Simulation summary

When a two-dimensional structure of germanium monoselenide (GeSe) is calculated with revTPSS, the IP is 4.26 eV. When W4Hf3Si5 (Cm) (-1.5% biaxial strain in the (001) plane) is calculated with DFT (PBE), the length of lattice vector a is 10.48 Å, the cell length b is 4.374 Å, the c is 8.635 Å, the calculated density is 11.85 g/cm³, the average distance from each atom to its closest neighbor is 2.534 Å and the minimum first-shell distance around Hf is 2.682 Å. When A-type lutetium(III) oxide (under biaxial strain of +0.75% in the (0001) plane) is calculated with PET-OMat-S (machine-learned potential), the energy difference ΔE with respect to the unstrained lattice is 1.360 meV atom⁻¹ and the mean biaxial stress (tension positive) is 2.223 GPa. When natrite (soda ash) (+1.5% biaxial strain parallel to (001), zero out-of-plane strain) is calculated with DFT (PBEsol), the electron band mass is 0.61 m0. We ran DFT (PBEsol) on ordered In0.75Ga0.25Sb0.5As0.5 (No. 156) and found that its volume per atom is 30.0 A^3/atom. We ran DFT (r2SCAN) on NdSmLi2 (No. 225) and found that its density of states within about 0.2 eV of the Fermi energy is 3.872 states/eV per atom, its ⟨v_F⟩ is 0.859 10⁵ m/s, its spin polarization P close to the Fermi level is 81.53 % and its maximum spin magnetic moment on a single atom is 5.966 μ_B. When ordered HgS0.5Se0.5 (No. 156) (under biaxial strain of -2% in the (0001) plane) is calculated with SevenNet-0 (machine-learned potential) (remark: without LO-TO splitting), the highest-frequency Γ mode without LO–TO splitting is 231 cm-1. When InSc2BN4 (No. 156) is calculated with GW (G0W0@PBE), the calculated band gap is 1.67 eV. We ran PET-OMAD-S+D3(BJ) (machine-learned potential) on ScBi2SbSe6 (R3m) and found that its elastic modulus C44 is 31.87 GPa. When ordered InGa0.5Al0.5O3 (No. 187) is calculated with DFT (PBEsol), the Hill shear modulus is 83.02 GPa, the Young's modulus E in the Hill approximation is 217.6 GPa, the elastic modulus C11 is 288.6 GPa, the elastic modulus C12 is 153.1 GPa and the elastic modulus C13 is 135.6 GPa. When Sn (Fm-3m) is calculated with DFT (LDA) (remark: doubtful), the relative total energy (I4/mmm phase taken as zero) is 22.28 meV atom⁻¹. When PbPSe3 (No. 14) is calculated with r2SCANh (remark: doubtful: the k-points may have missed a band edge, or a crossing of bands), the calculated minimum direct band gap is 2.674 eV.